Calculated properties

With r²SCAN, we obtain for CaIrInSn (Amm2) a Ca-3d N(EF) per eV per Ca atom of 0.25, an Ir-5d N(EF) per eV per Ir atom of 0.42, an In-5s N(EF) per eV per In atom of 0.044, an In-5p N(EF) per eV per In atom of 0.35, a Sn-5s N(EF) per eV per Sn atom of 0.032 and a Sn-5p N(EF) per eV per Sn atom of 0.38.